{"formula": "SnTe", "sg": "P63/mmc", "xc": "SevenNet-l3i5 (machine-learned potential)", "remark": "doubtful: it includes the strain energy of another functional's geometry", "energy difference ΔE with respect to the Cmcm phase [meV/atom]": 11.32}